With PBE0-D3(BJ) on r²SCAN+rVV10 geometries, we obtain for the reaction In-O + H2 → In-H + H-O of one molecule with one In-O bond in glassy InGaZnO4 (mean over 3 typical bonds) (remark: the same calculation in r2SCAN+rVV10 missed its lab check on reaction energies; a learned potential made the glass; the search is unsure in glasses with a metal; reducing the cations instead may be far more favourable) an energy of the product minus that of the free molecule plus the empty glass of 1.11 eV.

With RPBE//rev-vdW-DF2, we obtain for dissociation of adsorbed N2H4 into 2 adsorbed NH2 on Ir(100) (remark: not checked against measurements) a Δ_rE for separately adsorbed species of -2.05 eV.

Calculations on the reaction Ru(dmpd)2* → Ru(dmpd)* + dmpd* on Ru(10-11) (dmpd: 2,4-dimethylpentadienyl) with rev-vdW-DF2 (remark: this method puts whole depositions too far uphill) yield a Δ_rE for separately adsorbed species of -3.90 eV.

With r²SCAN+rVV10//rev-vdW-DF2, we obtain for the reaction Al(N(CH3)2)(dmap)* → Al(N(CH3)2)* + dmap* on Al-terminated Ni2Al3(10-11) (dmap: 1-dimethylamino-2-propoxide) (remark: this method puts whole depositions too far uphill) a Δ_rE for separately adsorbed species of 0.20 eV.

With r²SCAN+rVV10//rev-vdW-DF2, we obtain for the reaction cyclo[CH2CH2CH2CH2CH2]* → cyclo[CH2CH2CH2CH2CH]* + H* on Sc/Si-terminated ScSi(010) (axes c < a < b) (remark: not checked against measurements) a Δ_rE for separately adsorbed species of -0.10 eV.

With rev-vdW-DF2, we obtain for H2(ads) → 2 H(ads) on Si-terminated tetragonal WSi2(112), O precoverage 12.1 nm⁻² (1.24 nm² cell) (remark: not checked against measurements; the surface itself rearranges; the layer rearranges into a higher form than its reference, and a lower one may exist; may include a further rebuilding of the surface; the products may have a lower form, or attract) a Δ_rE for separately adsorbed species of -0.02 eV.

Calculations on the reaction Al(iPr-amd)(CH3)2* → Al(iPr-amd)(CH3)* + CH3* on Al/Cu-terminated η2-CuAl(001) (axes b < c < a) (iPr-amd: N,N'-diisopropylacetamidinate) with r²SCAN+rVV10//rev-vdW-DF2 (remark: this method puts whole depositions too far uphill) yield a Δ_rE for separately adsorbed species of -1.00 eV.

With optB88-vdW//rev-vdW-DF2, we obtain for the reaction CNH2* → NH2* + C* on Si-terminated HfSi(210) (axes b < c < a) (remark: not checked against measurements; the surface itself rearranges) a Δ_rE for separately adsorbed species of -0.06 eV.

With r²SCAN+rVV10, we obtain for the reaction Si-C + H2 → Si-H + H-C of one molecule with one Si-C bond in hydrogenated amorphous silicon carbonitride (SiCN:H) with 21% H (modelled as Si46N32C26H28) (at one 1.91 Å bond picked as typical, with the attacked Si bonded to 2 N and 2 C, and the leaving C to 1 H and 3 Si at angles of 97°, 112° and 127° to the bond) (remark: this method missed its lab check on reaction energies; the glass is a bond-switching model; this glass's gap and easiest reactions may be those of defects) an energy of the product minus that of the free molecule plus the empty glass of 1.70 eV.

With rev-vdW-DF2, we obtain for CH3OH* → CH3O* + H* on θ-CuAl2(101) (Al/Cu-terminated) (remark: not checked against measurements) a Δ_rE for separately adsorbed species of -0.88 eV.

Calculations on the etch step (*Ge)3GeBr + Cl2(g) → (*Ge)2GeBrCl + *GeCl (Cl2 breaking the Ge-Ge back bond) on Ge(111), with one Br on each top Ge atom (1.25 nm² cell) with HSE06-D3(BJ)//r²SCAN+rVV10 (remark: not checked against measurements; other bonds change too) yield an energy change from the separated reactants to the product of 0.15 eV.

Calculations on Si2H6* → 2 SiH3* on acac-precovered Rh(111) (1.9 acac/nm²) (1.57 nm² cell, acac: acetylacetonate) with r²SCAN+rVV10//rev-vdW-DF2 (remark: not checked against measurements; an adsorbed state may be short-lived; only a state on top of the layer, and a chemisorbed one may have been missed; it may split as it lands; the slab's lower magnetic state isn't used) yield a Δ_rE for separately adsorbed species of -4.44 eV.

With r²SCAN+rVV10//rev-vdW-DF2, we obtain for the reaction (CH3)3CNH2* → CH3C(CH2)(CH3)NH2* + H* on Pt(111) (remark: not checked against measurements) a Δ_rE for separately adsorbed species of -0.24 eV.

With rev-vdW-DF2, we obtain for the reaction Al(acac)(CH3)2* → Al(acac)(CH3)* + CH3* on Cu(111) (acac: acetylacetonate) (remark: this method puts whole depositions too far uphill) a Δ_rE for separately adsorbed species of -0.16 eV.

Calculations on the reaction Ni(dmap)2* → Ni(CH3N(CH3)CHCH(CH3)O)(dmap)* + H* on Ni/Si-terminated NiSi(111) (dmap: 1-dimethylamino-2-propoxide) with optB88-vdW//rev-vdW-DF2 (remark: this method puts whole depositions too far uphill) yield a Δ_rE for separately adsorbed species of 0.34 eV.

With rev-vdW-DF2//r²SCAN+rVV10, we obtain for the reaction Cl* + H* → HCl(g) (recombinative desorption) at two top atoms that face each other across a trough (Ge-Cl and Ge-H) on Si(110) with H termination away from the reaction site (1.25 nm² cell) (remark: not checked against measurements) a reaction energy to the separated products of 2.29 eV.